Simulation summary

We ran DFT (PBEsol) on LiFe2IO6 [R3] and found that its bulk elastic modulus is 81 GPa.
When Sn2PtS2Se4 [P3m1] is calculated with rVV10, the lattice constant a is 3.830 Å, the c-axis lattice parameter is 16.99 Å, the ρ is 6.250 g/cm3 and the nearest-neighbor distance averaged over all atoms is 2.655 Å.
We ran DFT (PBEsol) on NbV3Au2 [P-1] and found that its mean atomic volume is 15.1 Å3/atom.
We ran MS0 on GaB4P4Sb [I-4] and found that its mean atomic volume is 14.2 Å3/atom.
We ran optPBE-vdW on IrNiCu2 [Pmm2] and found that its formation energy from the elements is 0.08 eV atom⁻¹.
We ran r2SCAN meta-GGA on KTlI2 [R3m] (+4.5% uniaxial strain along [11-20]) and found that its mean atomic volume is 45.2 Å3/atom.
When Sn2Si2CGe3 [Amm2] is calculated with r2SCAN meta-GGA, the d_max from Ge to its first coordination shell is 2.597 Å.
Experiment gives unstrained CdGa2S4 (I-4) a band gap of 3.44 eV (298 K, direct; nature of gap disputed, absorption). When cadmium gallium sulfide [I-4] (at the lattice parameters of CoGa2S4) is calculated with HISS, the calculated band gap Eg is 4.09 eV.
When MgNiO2 [I4_1/amd] (under biaxial strain of -1% in the (001) plane) is calculated with DFT (PBEsol) (remark: not the ground state), the calculated band gap Eg is 0.00 eV.
We ran MACE-MPA-0 (machine-learned potential) on InGa2AlAs4 [Amm2] and found that its mean atomic volume is 25.1 Å3/atom.
When TaHfSe4 [P2/m] is calculated with r²SCAN+D3(BJ), the DOS near EF (about ±0.4 eV) is 0.366 states/eV per atom and the largest normal-mode wavenumber at the simulation cell's Brillouin-zone center is 247.3 cm-1.
We ran DFT-LDA on Y2IrCuC [P4/mmm] and found that its DOS near EF (about ±0.2 eV) is 0.313 states/eV per atom.